At the r2SCAN level, an In atom (bonded to 6 O; 3.87 Å from the defect) at interstitial H (charge -1; as a hydroxyl; nearest metals Zn at 2.3 Å, Ga at 2.3 Å, In at 2.6 Å, Ga at 2.7 Å and Ga at 3.2 Å) in amorphous form of InGaZnO4 (remark: such values missed their lab check, which had only other elements; a learned potential made the glass; it may ionize in a larger cell; metals trap two of the electrons, and in HSE06 such forms are almost never as stable as charge +1; includes a lasting rearrangement of the glass) shows a C_Q(¹¹⁵In) of 218 MHz and an asymmetry ηQ of the quadrupole coupling tensor of 0.06.